First-principles data

crystal  space group  case  method  calculated band gap [eV]
ordered Cd₀.₂₅Zn₀.₇₅Te  #160  +1.5% [112̄0] uniaxial strain  GW (G0W0@r2SCAN)  2.1
ClFILu  #160  -  r2SCAN+D3(BJ)  3.4
rhombohedral Ca3SiO5  R3m  -1.2% biaxial strain in the (10-10) plane  DD-RSH-CAM  6.7
VW  P4/nmm  -  LDA  0.0